{"formula": "BeCdSnO4", "sg": "P-42c", "xc": "PBE0", "remark": "doubtful: it includes the strain energy of another functional's geometry", "E − E(I-4 ordering) [meV per atom]": 34.84}
{"formula": "β-Si3N4", "sg": "P63/m", "case": "-2.4% uniaxial strain along [0001]", "xc": "WC", "theoretical band gap E_g [eV]": 4.4, "expt.": "unstrained Si3N4 (amorphous): band gap = 5.0 eV (298 K)"}
{"formula": "Mn4NiGa5", "sg": "P4/mmm", "xc": "PBEsol", "E_f [eV/atom]": -0.2}
{"formula": "CsLi3Ta4O12", "sg": "Im-3", "xc": "PBEsol", "bulk elastic modulus [GPa]": 124}
{"formula": "Mg2Pd5P2", "sg": "P4/mmm", "xc": "vdW-DF3-opt2", "theoretical band gap E_g [eV]": 0.0}
{"formula": "Sc2CoCGe", "sg": "C2/m", "xc": "r2SCAN", "crystal density [g cm⁻³]": 5.513, "average nearest-neighbor distance [angstrom]": 2.291, "lattice parameter a [angstrom]": 9.948, "lattice constant b [angstrom]": 3.505, "unit cell dimension c [angstrom]": 9.138, "∠(a, c) of the conventional cell [°]": 118.0}
{"formula": "CdGa4Sb4Se", "sg": "R3m", "xc": "HSE06", "V/N [Å3/atom]": 29}
{"formula": "CsKGa2Pb2", "sg": "P4mm", "xc": "PBEsol", "remark": "doubtful: the k-mesh, or the interpolation on it, may be too coarse", "average DOS within approximately ±0.2 eV of the Fermi level [states/eV per atom]": 0.289}
{"formula": "TlCaSbCl6", "sg": "P312", "xc": "PBEsol", "harmonic average of the effective mass of holes over crystal directions [mₑ]": 1.405}
{"formula": "C4H5BrAtN3", "sg": "P-1", "xc": "rev-vdW-DF2", "remark": "doubtful", "effective mass of electrons [mₑ]": 5.52}
{"formula": "SrO2", "sg": "I4/mmm", "case": "at 9 GPa", "xc": "r2SCAN", "harmonic average of the effective mass of holes over crystal directions [mₑ]": 2.271}
{"formula": "TaNi7", "sg": "C2/m", "xc": "PBEsol", "total magnetic moment per atom [μ_B/atom]": 0.0}
{"formula": "MnAg5", "sg": "Cmmm", "xc": "SevenNet-l3i5 (machine-learned potential)", "V/N [Å3/atom]": 18}
{"formula": "CrWB4", "sg": "P6/mmm", "xc": "PBEsol", "E_f [eV/atom]": -0.3}
{"formula": "LaAu2Li2", "sg": "I4/mmm", "xc": "HISS+SOC", "V/N [Å3/atom]": 22}
{"formula": "Zr3GaN", "sg": "Cmcm", "case": "-1% uniaxial strain along [001]", "xc": "PET-OMAD-S (machine-learned potential)", "E_strain [meV per atom]": 1.151, "uniaxial stress (+ tensile, − compressive) [GPa]": -2.161}
{"formula": "Cd2SiO4", "sg": "I4/mmm", "case": "in the Ca2SiO4 lattice", "xc": "PBEsol", "average nearest-neighbor distance [angstrom]": 1.920, "mean Cd-site bond distance (CN = 9) [angstrom]": 2.483}
{"formula": "C10H4N2S2", "sg": "P-1", "case": "biaxially strained by +1% in the (010) plane", "xc": "rVV10", "remark": "doubtful", "effective mass of electrons [mₑ]": 2.15}
{"formula": "In2Ga2Al3As7", "sg": "R3m", "xc": "PBEsol", "theoretical lowest direct band-gap energy E_dir [eV]": 0.253}
{"formula": "Ba2Lu2O5", "sg": "Ima2", "xc": "HSE06", "theoretical lowest direct band-gap energy E_dir [eV]": 3.813}
{"formula": "Mg2Sc2Cu", "sg": "I4/mmm", "xc": "r2SCAN", "E_f [eV/atom]": -0.1}
{"formula": "BaSrRu2O6", "sg": "Imm2", "case": "ε_[001] = +1.5%, uniaxial", "xc": "PBEsol", "average DOS within approximately ±0.2 eV of the Fermi level [states/eV per atom]": 0.503, "spin polarization near E_F [%]": -8.35, "largest single-site spin moment (m_max) [μB]": 1.171, "E_strain [meV per atom]": 1.821, "uniaxial stress (+ tensile, − compressive) [GPa]": 3.198}
{"formula": "BaSrIrO4", "sg": "I4mm", "xc": "PBEsol", "total magnetic moment per atom [μ_B/atom]": 0.1}
{"formula": "TiTe2", "sg": "P63/mmc", "xc": "r2SCAN+D3(BJ)", "E_f [eV/atom]": -0.7, "expt.": "TiTe2 (P-3m1): formation enthalpy = -50.9 kcal/mol"}